In4TeSeS2 in Cm, sheet, 1 layer by PBE0@PBE (remark: doubtful) → ionization energy 6.67 eV
trigonal TaNbC in P3m1, niobium-site hafnium, 25% Hf by r²SCAN → density of states within about 0.4 eV of the Fermi level 0.347 states/eV per atom
spinel Zn2SnO4 in Fd-3m, neutral O vacancy, 28-atom cell by r²SCAN → mean outward shift of the defect site's first shell of neighbours 0.045 Å, largest shift of a host atom 0.222 Å
monoclinic FeCu4Al5 (010) surface in C2/m, 8.0 Å film by PET-OMat-S (machine-learned potential) → surface energy 1.40 J/m2